Q: What does RPBE give for in-plane migration of the substitutional S plus Al-site vacancy pair along the Σ3 (112)[1-10] symmetric tilt boundary of RuAl with the CsCl structure (remark: not checked against measurements; the defect's lowest form includes an antisite, and might come apart; not relaxed in its magnetic state)?
A: The point-defect segregation energy from bulk RuAl (negative if exothermic) is -0.48 eV.